formula, system, functional, remark, result
unsupported 7-cation-layer (100) slab cleaved from ferroelectric o-Hf0.5Zr0.5O2 (Pca21), "polar axis c, Hf and Zr in alternate planes, bare", r²SCAN+rVV10, not checked against measurements, "avg. cation Bader charge, cation layer no. 1 from positive polar face 2.59 e; avg. cation Bader charge, cation layer no. 2 from positive polar face 2.66 e; avg. cation Bader charge, cation layer no. 3 from positive polar face 2.67 e; avg. cation Bader charge, cation layer no. 4 from positive polar face 2.67 e; avg. cation Bader charge, cation layer no. 5 from positive polar face 2.67 e; avg. cation Bader charge, cation layer no. 6 from positive polar face 2.66 e"
isolated slab with 8 metal-atom layers built from bulk P21/c ZrO2 in the (-101) orientation, with 1 × (3 O replaced by 2 N) on each face per 35 Å² cell, r²SCAN+rVV10, not checked against measurements, "layer-averaged cation Bader charge (cation layer 1 from the surface, mean of top and bottom) 2.51 e; layer-averaged cation Bader charge (cation layer 2 from the surface, mean of top and bottom) 2.56 e; layer-averaged cation Bader charge (cation layer 3 from the surface, mean of top and bottom) 2.64 e; layer-averaged cation Bader charge (cation layer 4 from the surface, mean of top and bottom) 2.68 e"